BiSnAuNi in P3m1 | r²SCAN | energy of formation: -0.08 eV/atom
ordered InAs$_{0.25}$P$_{0.75}$ in I$\bar{4}$2m | r²SCAN | energy of formation: -0.38 eV/atom
KO$_{3}$ in Cmcm | r²SCAN | energy of formation: -0.67 eV/atom; vs experiment: KO3 (I4/mcm): formation enthalpy = -62.2 kcal/mol (298 K)
BeF$_{2}$ in P6$_{3}$/mmc | r²SCAN | energy of formation: -3.48 eV/atom; vs experiment: BeF2 (α (hexagonal, α-quartz type)): formation enthalpy = -245.4 kcal/mol (298 K, calorimetry plus transition enthalpy)